First-principles data

## cubic Pt₂CuAs [Fm3̄m]
r2SCAN results
formation enthalpy: 0.0 eV atom⁻¹

## TaCoSi [F-43m]
PBEsol results
average electron effective mass: 1.48 mₑ

## Zr2RuSi2 [Immm], -1% uniaxial strain along [001]
r2SCAN+SOC results
average volume per atom: 17 Å3/atom

## vacancy-ordered double perovskite rubidium hexachlorotitanate
r2SCAN results
theoretical density: 2.883 g/cm³
average nearest-neighbor distance ⟨dNN⟩: 2.613 angstrom
lattice parameter a: 9.980 angstrom
⟨dNN⟩ (Ti site, 6-fold coordination): 2.351 angstrom
measured: density = 2.92 g/cm³ (298 K), a = 9.92 Å (K2PtCl6 type)

## tetragonal MgNiO₂ [I4₁/amd], (001) biaxial strain, ε = -1%
r2SCAN results
remark: not the ground state
average volume per atom: 9 Å3/atom

## tetragonal RuRhAu₂ [I4̄m2]
LDA (VWN) results
electronic density of states near the Fermi level (within about 0.2 eV): 1.504 states/eV per atom
mean Fermi velocity ⟨vF⟩: 2.167 10⁵ m/s

## Rb2Zn2OS2 [C2/m]
r2SCAN results
average volume per atom: 22 Å3/atom

## CaLaAuCu [Amm2]
SevenNet-0 (machine-learned potential) results
formation enthalpy: -0.5 eV atom⁻¹

## trigonal CsSrGaCl₆ [P312]
PBEsol results
stiffness matrix element C33: 14.06 GPa
stiffness matrix element C44: 5.94 GPa
Poisson's ratio (Hill): 0.351
polycrystalline longitudinal elastic wave velocity vl: 2.757 km s⁻¹
speed of sound (shear waves, polycrystal): 1.322 km s⁻¹
θD^el: 136.2 K

## orthorhombic WPt₂Cu [Pmmm]
HSE06 results
electronic density of states near the Fermi level (within about 0.2 eV): 0.513 states/eV per atom
mean Fermi velocity ⟨vF⟩: 5.744 10⁵ m/s
G_VRH: 115.0 GPa
polycrystalline Young's modulus (Hill): 301.7 GPa
Poisson's ratio (Hill): 0.311
polycrystalline longitudinal elastic wave velocity vl: 4.776 km s⁻¹

## rhombohedral CdZn₄Se₂Te₃ [R3m], +2% [11̄00] uniaxial strain
r2SCAN results
calculated band gap: 0.6 eV

## rhombohedral Ta₄W [R3̄m]
PBEsol results
electronic density of states near the Fermi level (within about 0.2 eV): 1.038 states/eV per atom

## Zr4C2SSe [P-6m2]
HSE03+SOC results
calculated band gap: 0.0 eV

## LN-type zinc metastannate, (112̄0) biaxial strain, ε = +1%
r2SCAN results
remark: without LO-TO splitting
highest-frequency Γ mode without LO–TO splitting: 690 cm-1

## tetragonal SrMo₂Si₂C [P4/mmm]
PBEsol results
compression modulus: 155 GPa

## monoclinic CdZn₃Se₂Te₂ [Cm]
HSE06 results
formation enthalpy: -0.7 eV atom⁻¹